Calculated properties

Formula; Space group; Case; Method; Remark; Surface energy [J/m2]
Mg2 Na3 S6 Sb1(010) surface; C2/m; -; r2SCAN; -; 0.51
Ga3 Gd1 Zn1(111) surface; Pm-3m; -; r²SCAN+rVV10; -; 0.96
Hf2ZrN; P63/mmc; (10-16) surface; r2SCAN; -; 2.01
CdI2-type germanium ditelluride(11-20) surface; -; -; r²SCAN+rVV10; -; 0.14
Cu5 Ti1(11-20) surface; P-62m; -; r2SCAN; -; 1.81
silver indium sulfide(010) surface; Pna21; -; r²SCAN+rVV10; -; 0.54
LiAl; Pm-3m; (310) surface; r2SCAN; -; 0.81
Ca3Ga3Al; C2/m; (20-1) surface; r2SCAN; -; 0.62
cubic cadmium selenide(110) surface; F-43m; -; r2SCAN; -; 0.37
C1 O1 Ti2(100) surface; I41/amd; -; r2SCAN; -; 1.53
Na2Mn3O7; P-1; (1-10) surface; r2SCAN; -; 0.64
Zn2SiSe4; I-4; (123) surface; r²SCAN+rVV10; -; 0.73
C6 N6 O3(011) surface; P21; -; r²SCAN+rVV10; -; 0.14
Co13Ir2; P-1; (212) surface; r2SCAN; -; 2.28
F1 Mn1 P1 Ra1(001) surface; P4/nmm; non-spin-polarized; r2SCAN; may be polar; 1.29
Nb3B2; P4/mbm; (211) surface; r2SCAN; -; 3.13